Calculated properties

MS1 run on orthorhombic ZnPb4SeTe4 [Imm2], keeping the ZnHg4SeTe4 lattice finished: density of states within about 0.2 eV of the Fermi level = 0.157 states/eV per atom